hexagonal PtMoTe4 (P-6m2, No. 187), biaxial ε_∥ = -1%, (0001) plane by rev-vdW-DF2 -> lattice constant a 3.612 Å, lattice constant c 13.43 Å, density 8.772 g/cm³, mean distance to the nearest neighbour 2.733 Å, shortest distance from Pt to its first shell of neighbours 2.719 Å, longest distance from Pt to its first shell of neighbours 2.719 Å
tetragonal KSn2Cl5 (I4/mcm, No. 140) by GGA-PBEsol -> volume 26.5 Å³/atom
rhombohedral Hf2CN (R-3m, No. 166) by SevenNet-l3i5 (machine-learned potential) -> volume 12.1 Å³/atom
cubic Ba2SbTaO6 (Fm-3m, No. 225), at a pressure of 2.5 GPa by DFT-LDA -> calculated band gap 1.53 eV
rhombohedral potassium niobate (R3m, No. 160) by HSE06@PBE -> calculated band gap 3.99 eV
tetragonal perovskite SnTiO3 by GGA-PBEsol -> elastic Debye temperature 373.4 K
tetragonal scandium aluminate (I4/mcm, No. 140), at a pressure of 12 GPa by PBE+rVV10L -> calculated smallest direct gap 2.710 eV
orthorhombic Pd4Ni2Ge3 (Amm2, No. 38) by GGA-PBEsol -> formation energy -0.43 eV/atom
cubic ZrCu2Au (Fm-3m, No. 225) by GGA-PBE -> elastic constant C44 81.83 GPa, Poisson's ratio (Hill average) 0.368
monoclinic HfTiIr2Si4 (Pm, No. 6), +2% biaxial strain parallel to (001), zero out-of-plane strain by GGA-PBEsol -> mean distance to the nearest neighbour 2.452 Å, shortest distance from Si to its first shell of neighbours 2.425 Å, longest distance from Si to its first shell of neighbours 2.831 Å
rhombohedral In2AlGaO6 (R3, No. 146), biaxial ε_∥ = -1%, (0001) plane by GGA-PBEsol -> energy relative to the unstrained cell 3.061 meV/atom, mean in-plane stress, positive in tension -4.374 GPa
trigonal B2NP (P3m1, No. 156), ε_[1-100] = -0.5%, uniaxial by DFT-LDA -> volume 8.5 Å³/atom
manganese(II) iodide, free-standing 2D crystal, ε = +2% along the shortest lattice translation, zero transverse strain by GGA-PBEsol (remark: doubtful) -> mean electron effective mass 1.00 m_e
Sr2TiNbO6 (P4/mmm) by MS2 -> calculated band gap 0.00 eV
tetragonal Ga3As2Sb (I-4m2, No. 119) by GGA-PBE -> formation energy -0.26 eV/atom
YAl3B2N6 (Cm) by rev-vdW-DF2 (remark: doubtful) -> hole mass (harmonic mean over directions) 1.041 m_e